Sc2InS in R-3m was studied in DFT (r2SCAN), where its excess of the DOS just below E_F over the DOS just above E_F equals 13 % and its electronic density of states N(E) just above or just below E_F, whichever is smaller equals 0.41 per eV per atom.
KYTe2 in R-3m, #166 was studied in the RPA on the bulk modulus (on r2SCAN's orbitals), where its bulk modulus in the random-phase approximation equals 33.4 GPa.
Within hybrid DFT (HSE06), Bi13O20 in I23, #197 is found to have a calculated E_gap of 1.51 eV.
GdTaC2 in R-3m, #166 was studied in DFT (r2SCAN), where its bulk modulus B equals 213 GPa.
Within DFT (r2SCAN), BaRu2O6(10-12) surface in P-31m, #162 is found to have a surface energy per unit area of 0.77 J/m^2.
Within r2SCAN+U, ZrV3O9 in C2, #5 is found to have a shear modulus of 37 GPa and an E-modulus of 96 GPa.
Within DFT (r2SCAN), elpasolite Rb2KInF6 is found to have an enthalpy of formation of -2.98 eV per atom.
Within DFT (r2SCAN), Ti2CoNi(110) surface in Fm-3m, #225 is found to have a surface energy per unit area of 2.01 J/m^2.